Simulation summary

Crystal & Symmetry & Functional & Result \\
\hline
Si2Te & Cmcm & rev-vdW-DF2 & net moment 0.00 μB/atom \\
NaLiTe & P-62m & HSEsol & net moment 0.00 μB/atom \\
cesium barium europium chloride (Cs$_{2}$BaEuCl$_{6}$) & P2$_{1}$/c & GGA-PBE & calculated least direct gap 0.89 eV \\
wurtzite-derived CdGeN$_{2}$ & - & HSE06 hybrid DFT & calculated band gap 2.26 eV \\
thallium yttrium chloride (TlYCl$_{4}$) & P2/c & r²SCAN+rVV10 & density 3.97 g/cm³; cohesive energy 4.18 eV/atom \\
manganese oxide (Mn$_{7}$O$_{8}$) & Fm-3m & r²SCAN+U, at 300 K with vibrations & volume at 300 K with vibrations by r2SCAN+U 11.48 Å³ per atom \\
Mn9O10 & P2 & r²SCAN+U & volume 13.5 Å³/atom \\
KLiF2 & I41/amd & HSE06 hybrid DFT & calculated band gap 8.38 eV \\
LiBO$_{2}$ & P2$_{1}$ & HSE06 hybrid DFT & net moment 0.00 μB/atom \\
KNaSO$_{4}$ & Ama2 & HSE06 hybrid DFT & energy above competing phases 28 meV/atom \\
cesium strontium iodide (CsSrI$_{3}$) & Cmcm & GGA-PBE & energy of formation -1.68 eV/atom \\
potassium copper manganese fluoride (K$_{3}$Cu$_{3}$MnF$_{12}$) & P-1 & r2SCAN meta-GGA & energy of formation -2.48 eV/atom \\